Calculated properties

zincblende GaAs (space group F-43m), S_As-V_Ga, charge 0, spin 1, about Cs symmetry, nucleus: As with 3 Ga at 2.44 to 2.47 Å, 3.61 Å from the atom with the most spin
functional: HSE
remark: the ground state is unsure; the isotropic part lacks core polarization; in a test radical the isotropic part was over 25% off the all-electron value
isotropic part of the ⁷⁵As hyperfine interaction: 267 MHz
b(⁷⁵As) (anisotropic hf term, A∥ = a + 2b): 46.3 MHz